Calculated properties

Ba<sub>3</sub>Al<sub>5</sub> (P6<sub>3</sub>/mmc), spin-paired calculation / r²SCAN / volume: 30.1 Å³ per atom
RbTi3NbO9 (Pmn21) / r²SCAN / density: 4.24 g/cm³ / energy above competing phases: 0 meV/atom / cohesive energy: 6.47 eV/atom
HfP2O6F2 (P-3m1) / r2SCAN+rVV10 / bulk modulus: 39 GPa
Zn3Te2Se (Imm2) / r2SCAN+rVV10 / volume: 26.1 Å³ per atom